Calculations on cubic ZnPdZr6 (Pm-3, #200) with r2SCAN (remark: the magnetic order is undecided) yield a largest atomic moment of 0.06 μB, a magnetisation of 0.05 T, a size of the spin polarisation at Fermi level of 2 % and a lead of parallel spins over the best other order of 0.0 meV per magnetic atom.